Computed values

Within r²SCAN, Al3Fe2Mn4Li3 (space group P-3m1, trigonal) is found to have a volume of 13.8 Å³/atom. Within r2SCAN+rVV10, IrMgO3 (space group P-1, triclinic) is found to have a density of 8.42 g/cm³ and a cohesive energy of 5.26 eV/atom.